Within r2SCAN on HSE06 geometries, La on Zr's site in monoclinic ZrO2 in P21/c (charge 0, spin 1/2, about C1 symmetry, nucleus: Zr with 7 O at 2.06 to 2.26 Å, 6.83 Å from the atom with the most spin) (remark: a lower, rearranged state exists) is found to have a ⁹¹Zr quadrupole coupling constant C$_Q$ of -22.0 MHz and a Voronoi spin population of the atom of 0.000 electrons.